Computed values

compound	symmetry	case	functional	ΔE_ads of nitrogen calculated with this attempt's density functional [eV]
LaNi2Si2	I4/mmm	(103) slab	r2SCAN meta-GGA	-1.26